Simulation summary

[HSE06] potassium hydrogen phosphoramidate(001) surface in P21/c, #14, K-terminated, with O beneath, from the bulk band edges: electron affinity = -0.12 eV